Simulation summary

* Nb3VO8 (P-4m2): DFT (r2SCAN) calculated band gap Eg 0.00 eV